Simulation summary

Q: What does LAK give for Rh3YC [Pm-3m, #221] (r2SCAN structure)?
A: The product ρλ of resistivity and mean free path (constant mean free path) is 68.9 ×10⁻¹⁶ Ω m².

Task: estimate the LAK result for NiSc2 [Fd-3m, #227] (r2SCAN structure).
Answer: product ρλ of resistivity and mean free path (constant mean free path) 29.3 ×10⁻¹⁶ Ω m²

Task: estimate the r2SCAN (VASP) result for B2 GaRu [Pm-3m, #221] (remark: not checked against measurements).
Answer: product ρλ of resistivity and mean free path (constant mean free path) 5.82 ×10⁻¹⁶ Ω m²

Q: What does RPBE give for GaAuLi2 [F-43m, #216] (remark: not checked against measurements)?
A: The product ρλ of resistivity and mean free path (constant mean free path) is 9.48 ×10⁻¹⁶ Ω m².